First-principles data

* cubic perovskite KNbO3: PBE0 computed VBM–CBM gap 3.58 eV